First-principles data

Compound & Functional & Remark & log10 k$_{f}$(200 °C) in s⁻¹ & log10 k$_{f}$(300 °C) in s⁻¹ & log10 k$_{f}$(400 °C) in s⁻¹ & lg(k$_{rev}$/s⁻¹) at 300 °C, site-normalised, unit coverages \\
\hline
cyclo[C(CH$_{3}$)(O)CHCCHCH]_ads → cyclo[C(CH$_{3}$)(O)CHCCCH]_ads + H_ads at the rhodium (100) surface & harmonic transition-state theory on r²SCAN+rVV10//rev-vdW-DF2 & the same calculation in rev-vdW-DF2 missed its lab check on barriers & 8.2 & 9.1 & 9.8 & 8.5 \\